First-principles data

compound  space group  case  theory  remark  result
Tb3ONSe2  C2/m, no. 12  substitutional Zr on the Tb site, Wyckoff position 4i (0.39, 0, 0.06), at the chemical potential limit that most favours the defect  r2SCAN with HSE06 band edges  further charges may be stable  energy of defect formation with the Fermi level at the gap centre 0.14 eV
Ag2CdZn3Ga2S8  P1  S vacancy, site 1a at 0.39 0.01 0.01  r2SCAN with HSE06 band edges  further charges may be stable  trap level Et − Ev (2+/0) 1.09 eV; trap depth Ec − Et (2+/0) 1.57 eV; trap level Et − Ev (0/-) 2.64 eV; trap depth Ec − Et (0/-) 0.02 eV
wurtzite AlN  P63mc  C on N's site next to Ca on Al's site  DFT (r2SCAN)  -  trap level Et − Ev (0/-) 0.87 eV; trap level Et − Ev (-/2-) 2.80 eV
Pd3Se  Cmcm, no. 63  (001) slab, outermost layer Pd2Se, subsurface Pd and, on the other side, outermost layer Pd, subsurface Pd2Se  DFT (r2SCAN)  -  average surface energy 0.88 J/m^2; mean surface stress (fxx + fyy)/2 (tension positive) 1.0 N/m